Simulation summary

RPBE//r²SCAN+rVV10 predicts that the etch step (*O)SnF3 + HF(g) + H2O(g) → *OH + H2O(g) + SnF4(g) (HF breaking the last Sn-O back bond, with H2O as the proton's relay; once the site has reacted with 2 HF; Sn in place of the reacting Si atom; the site also has a dative bond to *OH) on α-cristobalite SiO2(101) with 4.9 single silanols per nm² (1.63 nm² cell) (remark: r2SCAN+rVV10 missed its lab check on barriers; a barrierless path may exist; a higher saddle may lie on the way; a lower adsorbed state, with the proton already passed, may exist; a proton is already shared or passed in the adsorbed state; the saddle covers only a later part of the step) has an energy barrier from the adsorbed reactants to the transition state of 1.16 eV. HSE06 (relaxed in HSE06) gives a substitutional fluorine impurity (F_O) in amorphous In-Ga-Zn-O of composition In:Ga:Zn = 2:2:1 (In–O bond distances of 2.05, 2.07 and 2.14 Å at this oxygen site before the defect is introduced) (remark: a learned potential made the glass; not checked against measurements; one site in one model; includes a lasting rearrangement of the glass) a (+1/−1) level's depth below the conduction band minimum of -0.81 eV.